First-principles data

With DFT (PBEsol), we obtain for γ-germanium nitride an a of 8.231 angstrom, a density of 6.524 g/cm^3 and a mean nearest-neighbor separation of 1.925 angstrom. When Ge3N4 (Fd-3m) is measured, a = 8.213 Å (γ, spinel) and the density is 6.57 g/cm³ (γ, spinel).

With PBE+D3(BJ), we obtain for chromium vanadium sulfide (CrVS<sub>4</sub>) (P-6m2) an a of 3.074 angstrom, a unit-cell edge length c of 11.69 angstrom, a density of 4.013 g/cm^3, a mean nearest-neighbor separation of 2.310 angstrom, a shortest V–X distance (X in the first shell) of 2.328 angstrom and a d<sub>max</sub> from V to its first coordination shell of 2.328 angstrom.

With DFT (PBE), we obtain for Ho2Sc2Co7Si2 (Pbam) an a of 6.671 angstrom, a unit-cell edge length b of 14.07 angstrom and a unit-cell edge length c of 4.081 angstrom.

Calculations on NbVWS8 (Cm) (at 3 GPa) with r²SCAN+D3(BJ) yield an a of 22.42 angstrom, a unit-cell edge length b of 4.402 angstrom, a unit-cell edge length c of 5.460 angstrom, a density of 3.600 g/cm^3, a mean nearest-neighbor separation of 2.179 angstrom and a shortest V–X distance (X in the first shell) of 1.997 angstrom.

Calculations on a sheet of SnSSe with DFT (PBE) yield an a of 3.782 angstrom, a unit-cell edge length b of 6.534 angstrom, a mean nearest-neighbor separation of 2.647 angstrom and a vertical distance between the top and bottom atoms of 3.252 angstrom.

Calculations on RbPCrO<sub>4</sub> (Pna2<sub>1</sub>) with PBE+U yield an a of 8.924 angstrom, a unit-cell edge length b of 9.532 angstrom and a unit-cell edge length c of 5.379 angstrom.

With DFT (PBEsol), we obtain for Ti<sub>2</sub>Ag intermetallic (I4/mmm) (+2% biaxial strain in the (001) plane) an a of 2.957 angstrom, a unit-cell edge length c of 11.52 angstrom, a density of 6.713 g/cm^3, a mean nearest-neighbor separation of 2.806 angstrom, a shortest Ag–X distance (X in the first shell) of 2.872 angstrom and a d<sub>max</sub> from Ag to its first coordination shell of 2.957 angstrom. In the lab, unstrained Ti2Ag (MoSi2 type (C11b), I4/mmm) shows a = 2.96, c = 11.85 Å (converted to the accepted unit cell).

With r2SCAN meta-GGA, we obtain for Ta<sub>2</sub>NbCo<sub>9</sub> intermetallic (P-3m1) (-1.5% uniaxial strain along [11-20]) an a of 5.092 angstrom, a unit-cell edge length c of 6.257 angstrom, a density of 11.76 g/cm^3, a mean nearest-neighbor separation of 2.508 angstrom, a shortest Nb–X distance (X in the first shell) of 2.509 angstrom and a d<sub>max</sub> from Nb to its first coordination shell of 2.549 angstrom.

With DFT (PBEsol), we obtain for hafnium zirconium niobium nitride (HfZr<sub>2</sub>NbN<sub>4</sub>) (R3m) (+0.75% uniaxial strain along [0001]) an a of 3.173 angstrom, a unit-cell edge length c of 31.32 angstrom, a density of 9.303 g/cm^3, a mean nearest-neighbor separation of 2.235 angstrom, a shortest Nb–X distance (X in the first shell) of 2.216 angstrom and a d<sub>max</sub> from Nb to its first coordination shell of 2.244 angstrom.

With DFT (PBE), we obtain for magnesium cadmium sulfide (MgCd<sub>3</sub>S<sub>4</sub>) (Amm2) an a of 4.148 angstrom, a unit-cell edge length b of 8.287 angstrom, a unit-cell edge length c of 11.70 angstrom, a density of 4.043 g/cm^3, a mean nearest-neighbor separation of 2.515 angstrom and a shortest Mg–X distance (X in the first shell) of 2.478 angstrom.

Calculations on Ga<sub>2</sub>Al<sub>3</sub>P<sub>2</sub>As<sub>3</sub> (Cm) with DFT (PBE) yield an a of 20.74 angstrom, a unit-cell edge length b of 3.994 angstrom, a unit-cell edge length c of 5.637 angstrom, a density of 3.748 g/cm^3, a mean nearest-neighbor separation of 2.418 angstrom and a conventional unit cell angle β of 105.8 deg.

With DFT (PBEsol), we obtain for Ru<sub>2</sub>CuNi intermetallic (P2/m) (at 5 GPa) an a of 4.482 angstrom, a unit-cell edge length b of 2.582 angstrom, a unit-cell edge length c of 4.436 angstrom, a density of 11.15 g/cm^3, a mean nearest-neighbor separation of 2.566 angstrom and an average distance from the Cu site to its 12 nearest neighbors of 2.576 angstrom.

Calculations on zinc germanide (Zn<sub>5</sub>Ge) (R32) (+2.25% biaxial strain in the (0001) plane) with DFT (PBE) yield an a of 4.593 angstrom, a unit-cell edge length c of 16.66 angstrom, a density of 6.540 g/cm^3, a mean nearest-neighbor separation of 2.659 angstrom, a shortest Ge–X distance (X in the first shell) of 2.700 angstrom and a d<sub>max</sub> from Ge to its first coordination shell of 2.700 angstrom.

With DFT (PBEsol), we obtain for NaInB<sub>2</sub>C<sub>2</sub> (P-3m1) (at 1.5 GPa) an a of 2.814 angstrom, a unit-cell edge length c of 9.351 angstrom, a density of 4.750 g/cm^3, a mean nearest-neighbor separation of 1.990 angstrom, a shortest C–X distance (X in the first shell) of 1.625 angstrom and a d<sub>max</sub> from C to its first coordination shell of 1.625 angstrom.

With DFT (PBE), we obtain for Ag3CuCl4 (R-3m) an a of 3.837 angstrom, a unit-cell edge length c of 38.95 angstrom, a density of 5.305 g/cm^3 and a mean nearest-neighbor separation of 2.719 angstrom.

With DFT (PBE), we obtain for sodium strontium phosphide (NaSrP) (P-62m) (+1% biaxial strain in the (0001) plane) an a of 7.776 angstrom, a unit-cell edge length c of 4.477 angstrom, a density of 3.009 g/cm^3, a mean nearest-neighbor separation of 3.040 angstrom, a shortest Na–X distance (X in the first shell) of 2.924 angstrom and a d<sub>max</sub> from Na to its first coordination shell of 3.582 angstrom.